First-principles data

At the r²SCAN level, a suspended (0001)-oriented film, 1.3 nm in thickness, of TaN in P-6m2 (9 atomic layers, Ta-terminated on both sides, ordered H adlayer of 6.7 atoms/nm² on the top surface) shows an adsorption height of H relative to the highest film atom of 1.00 angstrom and a minimum distance between adsorbed H and its nearest Ta neighbor of 1.98 angstrom. At the r²SCAN level, a suspended (112)-oriented film, 0.68 nm in thickness, of NbAs in I4_1md (6 atomic layers thick, inequivalent surfaces, Nb-terminated top covered by an ordered hydrogen overlayer at 3.2 atoms nm⁻²) (remark: magnetic here, unlike the bulk, perhaps spuriously) shows an adsorption height of H relative to the highest film atom of 0.95 angstrom and a minimum distance between adsorbed H and its nearest Nb neighbor of 1.93 angstrom.